First-principles data

| formula | system | theory | remark | result |
|---|---|---|---|---|
| Cu(110) slab with a single W-for-Cu substitution at 1.2 Å depth | - | r2SCAN+rVV10 on rescaled rev-vdW-DF2 geometries | the same calculation in rev-vdW-DF2 missed its lab check on pure metals | substitution energy (W taken from solid W, Cu returned to solid Cu) 2.26 eV; segregation energy (from the like site 3.7 Å deep, negative if this site is favored) 0.00 eV |
| reaction MoCp(CO)2(NO)(g) + 3 NH3(g) → Mo(s) + 4 HCN(g) + 3 CO(g) + 5 H2(g) | - | optB88-vdW//rev-vdW-DF2 | this method missed its lab check, putting depositions too far uphill | electronic reaction energy 8.86 eV; reaction free energy with each gas at 1 bar (200 °C) 2.10 eV; reaction free energy with each gas at 1 bar (300 °C) 0.97 eV; reaction free energy with each gas at 1 bar (400 °C) -0.16 eV |
| ZrSiO₄ (amorphous) | reaction Zr-O + H2O → Zr-OH + H-O of one molecule with one Zr-O bond, one typical bond, r = 2.12 Å, θ(Zr–O–Zr) = 109°/132° to it, nearest neighbors of attacked Zr: 7 O, of leaving O: 3 Zr | transition-state theory on r2SCAN+rVV10 | not checked against measurements; a learned potential made the glass; other bonds change too; includes the molecule's move from another atom, where it may react more easily; rough, as the saddle's unstable mode wasn't resolved; the attacked bond doesn't fully break; no tunnelling or back reaction | log10 of the prefactor in s⁻¹ (including the zero-point term, 25 °C) 12.6; log10 of the prefactor in s⁻¹ (including the zero-point term, 400 °C) 12.5; log10 of the prefactor in s⁻¹ (including the zero-point term, 900 °C) 12.5 |
| free-standing (011) slab of polar orthorhombic (Pca21) HfO₂ with 8 cation layers | polar axis: c, surface substitution: one O by 2 F, substitutions per face: 3, cell area: 37 Å² | r2SCAN+rVV10 | not checked against measurements | mean bond length in cation layer 1 (counted from the polarization's positive face) 2.040 Å; mean bond length in cation layer 2 (counted from the polarization's positive face) 2.139 Å; mean bond length in cation layer 3 (counted from the polarization's positive face) 2.115 Å; mean bond length in cation layer 4 (counted from the polarization's positive face) 2.119 Å; mean bond length in cation layer 5 (counted from the polarization's positive face) 2.115 Å; mean bond length in cation layer 6 (counted from the polarization's positive face) 2.119 Å |
| a-InGaZnO (In:Ga:Zn = 2:1:3) with one O atom replaced by N | O site, original bond lengths 1.87 Å (Ga) and 1.97, 2.02, 2.20 Å (Zn) | HISS | a learned potential made the glass; not checked against measurements, and a related check on crystals missed; one site in one model | transition level below conduction band (+1/-1) 1.19 eV; transition level above valence band (+1/-1) 1.96 eV |
| HCOOH(ad) → CHOH(ad) + O(ad) on EtCp/Ru(0001) (EtCp precoverage 1.3 × 10¹⁴ cm⁻²) | surface cell area 1.59 nm² | rev-vdW-DF2 | - | O-C distance in the transition state (breaking bond) 1.79 Å; magnitude of the transition state's imaginary frequency (rigid slab) 282 cm-1; net Bader charge on the adsorbate in the transition state -0.70 e; zero-point correction to the forward barrier -0.03 eV |
| anatase (TiO₂) | Ti-site Ge, charge +1, spin 1/2, about Cs symmetry, nucleus: O with 3 Ti at 1.92 to 2.00 Å, 2.72 Å from the atom with the most spin, mean of 2 alike | DD-PBE0 on HSE06 geometries | - | isotropic ¹⁷O hyperfine coupling a -7.81 MHz; axial ¹⁷O hyperfine coupling b (A∥ = a + 2b) -7.60 MHz; quadrupole coupling eQVzz/h of ¹⁷O -1.10 MHz; net spin on the atom (in its Voronoi cell) 0.044 electrons |
| an isolated pair of neutral S and Cu atoms | lowest electronic state found, relative to the separate atoms | scalar-relativistic Hartree-Fock | not checked against measurements | interaction energy (1.8 Å apart) 0.123 eV |
| AlAs(110) surface without adsorbates | reaction Si (adatom) + Al (top layer) → Si (top layer) + Al (adatom) (incorporation of an adatom), 1.36 nm² surface cell | r2SCAN+rVV10 | - | Bader charge of the Si atom (as an adatom) -0.40 e; Bader charge of the Si atom (in the top layer) 0.37 e |
| a-Ga₂O₃ | O atom (neighbours Ga at 1.84 Å (which has 4 O), Ga at 1.89 Å (4 O), Ga at 2.01 Å (6 O)), defect-free quenched configuration #3, spectral broadening 1 eV, measured ZnO peak used as the energy calibration standard | LAK with a full core hole on r2SCAN geometries | not checked against measurements; a learned potential made the glass | peak cross-section of the O K-edge absorption (1st of 4 peaks) 1.06 Mb; peak cross-section of the O K-edge absorption (2nd of 4 peaks) 0.93 Mb; peak cross-section of the O K-edge absorption (3rd of 4 peaks) 0.85 Mb; peak cross-section of the O K-edge absorption (4th of 4 peaks) 0.36 Mb |
| InGaZnO₄ in a low-density amorphous state at 5.53 g/cm³ | In atom (bonded to 4 O; to 5 O without the defect; 2.57 Å from the defect) at an O vacancy (charge +2; the missing O was bonded to 3 In and 1 Ga; nearest metals In at 1.7 Å, Ga at 2.5 Å, In at 2.5 Å, In at 2.6 Å and Zn at 3.0 Å) | r2SCAN | such values missed their lab check, which had only other elements; a learned potential made the glass; includes a lasting rearrangement of the glass | quadrupole coupling C_Q of ¹¹⁵In 228 MHz; field-gradient asymmetry η 0.23 |
| amorphous Si2N2O with 1.7 NH2, 3.4 OH and 3.4 NH per nm² | surface Si atom (bonded to O and 3 N; 2.1 Å below the surface's top heavy atom) | PBEsol ΔSCF on r2SCAN+rVV10 geometries | its lab check passed, but had no case like this; one small patch, and a learned potential made the glass; the surface is metastable, as it has a lower form | core-level Si 2p3/2 binding energy (from the vacuum level, calibrated to one measured line) 106.94 eV; core-level Si 2p3/2 binding-energy shift (relative to the substrate's own line) 0.48 eV |